Computed values

PBEsol on r²SCAN+rVV10 geometries predicts that the 8-formula-unit CaTiO₃ perovskite supercell with 1 Cd substituted for Ca (σ = 0, SG Pm, a_pc ≤ b_pc ≤ c_pc) (remark: not checked against measurements) has an average a-axis dynamical effective charge of calcium of 2.42 e, a mean Born effective charge Z*_bb of Ca of 2.44 e, a ⟨Z*_cc⟩ of Ca of 2.48 e, an average a-axis dynamical effective charge of cadmium of 2.51 e, a mean Born effective charge Z*_bb of Cd of 2.68 e and a ⟨Z*_cc⟩ of Cd of 2.36 e.